| crystal | symmetry | system | method | result |
|---|---|---|---|---|
| (010)-oriented In3Ga2AsSb4 surface | Cm | 8.9 Å thin film | r²SCAN | mean distance to the closest neighbouring atom 2.630 Å; slab thickness d between the centres of the outermost atoms 7.408 Å; shortest interatomic contact 2.419 Å |
| IrRhNi2 | I-4m2 | (100) surface, 3.6 Å film | r²SCAN | mean distance to the closest neighbouring atom 2.444 Å; slab thickness d between the centres of the outermost atoms 2.004 Å; shortest interatomic contact 2.412 Å |
| (010)-oriented Ga2Al3P4As surface | Imm2 | 5.8 Å thin film | HSE06 | mean distance to the closest neighbouring atom 2.351 Å; slab thickness d between the centres of the outermost atoms 4.446 Å; shortest interatomic contact 2.317 Å |
| (11-20)-oriented Li2Nb2Se3S surface | P3m1 | 8.6 Å thin film | r²SCAN | mean distance to the closest neighbouring atom 2.497 Å; slab thickness d between the centres of the outermost atoms 7.664 Å; shortest interatomic contact 2.362 Å |
| Fe2PtNi intermetallic | R-3m | (11-20) surface plane, 6.5 Å thin film | PBEsol | mean distance to the closest neighbouring atom 2.437 Å; slab thickness d between the centres of the outermost atoms 5.368 Å; shortest interatomic contact 2.309 Å |
| CoNi3 intermetallic | R-3m | (10-10) surface plane, 5.6 Å thin film | r²SCAN | mean distance to the closest neighbouring atom 2.392 Å; slab thickness d between the centres of the outermost atoms 4.803 Å; shortest interatomic contact 2.360 Å |
| Ag3Sn intermetallic | Imm2 | (100) surface plane, 6.3 Å thin film | r²SCAN | mean distance to the closest neighbouring atom 2.788 Å; slab thickness d between the centres of the outermost atoms 4.439 Å; shortest interatomic contact 2.748 Å |
| Ag4ZnIn2 intermetallic | C2/m | (100) surface plane, 11.9 Å thin film | r²SCAN | mean distance to the closest neighbouring atom 2.744 Å; slab thickness d between the centres of the outermost atoms 10.14 Å; shortest interatomic contact 2.618 Å |
| MgSn5 intermetallic | P-62m | (10-10) surface plane, 9.8 Å thin film | PBEsol | mean distance to the closest neighbouring atom 3.054 Å; slab thickness d between the centres of the outermost atoms 7.609 Å; shortest interatomic contact 3.034 Å |
| Ca6GaAl intermetallic | I4/mmm | (100) surface plane, 7.9 Å thin film | r²SCAN | mean distance to the closest neighbouring atom 3.332 Å; slab thickness d between the centres of the outermost atoms 5.447 Å; shortest interatomic contact 3.121 Å |
| (11-20)-oriented TlO3Cl surface | R3m | 11.9 Å thin film | r²SCAN | mean distance to the closest neighbouring atom 1.765 Å; slab thickness d between the centres of the outermost atoms 11.12 Å; shortest interatomic contact 1.482 Å |
| BaCdAsF | P4/nmm | (100) surface, 8.8 Å film | PBEsol | mean distance to the closest neighbouring atom 2.602 Å; slab thickness d between the centres of the outermost atoms 6.749 Å; shortest interatomic contact 2.518 Å |
| yttrium zirconium nitride YZr2N3 | I4/mmm | (001) surface plane, 7.0 Å thin film | r²SCAN | mean distance to the closest neighbouring atom 2.280 Å; slab thickness d between the centres of the outermost atoms 4.829 Å; shortest interatomic contact 2.213 Å |
| manganese cobalt selenide MnCo2Se6 | C2/m | 2D sheet, 1-layer-thick film | rVV10 | mean distance to the closest neighbouring atom 2.408 Å; thickness d from the bottommost to the topmost atom 2.994 Å; cell length a 3.426 Å; b-axis lattice constant 17.57 Å |
| francium silver gold chloride Fr2AgAuCl6 | I4/mmm | (100) surface plane, 10.9 Å thin film | HSE06 | mean distance to the closest neighbouring atom 2.601 Å; slab thickness d between the centres of the outermost atoms 10.82 Å; shortest interatomic contact 2.290 Å |
| (10-10)-oriented Cd3S2Te surface | P63mc | 3.7 Å thin film | HSE06 | mean distance to the closest neighbouring atom 2.511 Å; slab thickness d between the centres of the outermost atoms 3.174 Å; shortest interatomic contact 2.451 Å |
| Y6Ru5Ag intermetallic | Immm | (001) surface plane, 7.2 Å thin film | r²SCAN | mean distance to the closest neighbouring atom 2.897 Å; slab thickness d between the centres of the outermost atoms 5.053 Å; shortest interatomic contact 2.809 Å |
| (010)-oriented BiSeI surface | Pnma | 6.3 Å thin film | r²SCAN | mean distance to the closest neighbouring atom 2.782 Å; slab thickness d between the centres of the outermost atoms 4.447 Å; shortest interatomic contact 2.524 Å |
| (110)-oriented rock-salt SnSe surface | Fm-3m | 10.5 Å thin film | PBEsol | mean distance to the closest neighbouring atom 2.860 Å; slab thickness d between the centres of the outermost atoms 8.146 Å; shortest interatomic contact 2.827 Å |
| barium antimonide Ba5Sb4 | Cmce | (001) surface plane, 18.0 Å thin film | HSE06 | mean distance to the closest neighbouring atom 3.331 Å; slab thickness d between the centres of the outermost atoms 16.18 Å; shortest interatomic contact 2.855 Å |
| Cs2TaBr2I4 | C2/m | (110) surface, 19.3 Å film | PBEsol | mean distance to the closest neighbouring atom 2.920 Å; slab thickness d between the centres of the outermost atoms 16.22 Å; shortest interatomic contact 2.535 Å |
| Hf2Pt3Pd intermetallic | - | (110) thin film, thickness ≈ 7 Å, Rh substituted for the outermost Pd | PBEsol | mean distance to the closest neighbouring atom 2.695 Å; thickness d from the bottommost to the topmost atom 4.757 Å; nearest-neighbor distance between a substituted site and the rest of the film 2.595 Å |
| RhPd2Cu5 | I4/mmm | (100) surface, 3.8 Å film | r²SCAN | mean distance to the closest neighbouring atom 2.478 Å; slab thickness d between the centres of the outermost atoms 2.015 Å; shortest interatomic contact 2.427 Å |
| magnesium telluride MgTe | Pmmn | (010) surface plane, 21.0 Å thin film | HSE06 | mean distance to the closest neighbouring atom 2.775 Å; slab thickness d between the centres of the outermost atoms 18.77 Å; shortest interatomic contact 2.727 Å |